Y2Co5P2 in P4/mmm was studied in WC, where its net moment equals 0.1 μB per atom.
Within DFT-LDA, Rh3Co2 in Cmmm is found to have a net moment of 0.8 μB per atom.
Within MS-B86bl, Nb3Cr3C2N4 in P3m1 is found to have a net moment of 0.6 μB per atom.
HfVRuNi in P4mm (on the lattice of HfTiRuNi) was studied in PBEsol+SOC, where its net moment equals 0.2 μB per atom.
Fe5Al3 in Cmmm (+1.5% uniaxial strain along [001]) was studied in DFT-LDA, where its net moment equals 0.4 μB per atom.
Within GGA-PBEsol, MnFe2Pt2Ni5 in P4mm (-3.6% uniaxial strain along [001]) is found to have a net moment of 1.2 μB per atom.
CdFe2O4 (cadmium iron oxide) in Imma was studied in DFT-LDA, where its net moment equals 0.0 μB per atom.
Within r²SCAN, Rb2MnBr4 in Fmmm (+1% uniaxial strain along [001]) is found to have a net moment of 0.0 μB per atom.
IrCo4Ni2 in R3m (-3% biaxial strain in the (0001) plane, other dimensions held) was studied in GGA-PBEsol, where its net moment equals 1.1 μB per atom.
B2 NiMn in Pm-3m (+2% uniaxial strain along [001], other dimensions held) was studied in HSE, where its net moment equals 2.5 μB per atom.
Within PBE0, ScInGaCrO6 in R3 is found to have a net moment of 0.3 μB per atom.
V6AlGa in P-4m2 (-1.5% biaxial strain in the (001) plane, other dimensions held) was studied in r²SCAN, where its net moment equals 0.4 μB per atom.
HfVSe3Te in Pm (on the lattice of HfTaSe3Te) was studied in r²SCAN+rVV10, where its net moment equals 0.2 μB per atom.
Within GGA-PBEsol, Fe5Sn in P-3m1 (-1.5% biaxial strain in the (0001) plane) is found to have a net moment of 1.8 μB per atom.
Within MN15-L, Mo3Co3Ru2 in Pmm2 is found to have a net moment of 0.8 μB per atom.
Within HSE, LuFeNO in P4/mmm (spins parallel) is found to have a net moment of 1.0 μB per atom.
Within rMS-RPBEl, Mn3IrRhSe8 in Cm (at 4 GPa) (remark: not the ground state) is found to have a net moment of 0.8 μB per atom.
Within HSE, Mn3STe2 in P3m1 is found to have a net moment of 2.5 μB per atom.
Ti in Pm-3n was studied in GGA-PBEsol, where its net moment equals 0.3 μB per atom.
Within r²SCAN, Fe13Ni in Amm2 (+1.5% biaxial strain in the (100) plane, other dimensions held) (remark: doubtful: it relaxed to a cell whose proportions differ from the given one's by over 8%) is found to have a net moment of 2.7 μB per atom.
WCo7 in Fm-3m was studied in BEEF-vdW, where its net moment equals 1.0 μB per atom.
Within TASK, Ni3Co3Ga2 in Pmmm (+3.6% biaxial strain in the (001) plane, other dimensions held) is found to have a net moment of 0.8 μB per atom.
Within HSE, Co3Ga2SnGe in C2/c (spins ferromagnetic) is found to have a net moment of 0.4 μB per atom.
Within WC, ZrNb3CrN5 in Imm2 is found to have a net moment of 0.2 μB per atom.
Within r²SCAN, TlNiAlF6 in P312 (+3.6% biaxial strain in the (0001) plane) is found to have a net moment of 0.2 μB per atom.
VW3S7Te in P3m1 was studied in DFT-LDA, where its net moment equals 0.0 μB per atom.
ScMn6Al2Ge4 in P-6m2 (spins alternating (10-11) planes) was studied in GGA-PBEsol, where its net moment equals 0.0 μB per atom.
InFeIr2 in Pm-3m was studied in vdW-DF-C09, where its net moment equals 1.0 μB per atom.
Within r²SCAN+D3(BJ), V2Zr3S3Se7 in P3m1 is found to have a net moment of 0.1 μB per atom.
Within DFT-LDA, NaFeH3 in P6_3/mmc (spins parallel) is found to have a net moment of 0.3 μB per atom.
Within GGA-PBEsol, Sr2IrInO6 in C2/m (+1.5% biaxial strain in the (001) plane) is found to have a net moment of 0.2 μB per atom.
Within GGA-PBEsol, Co5Al4Pb in P4/mmm is found to have a net moment of 0.0 μB per atom.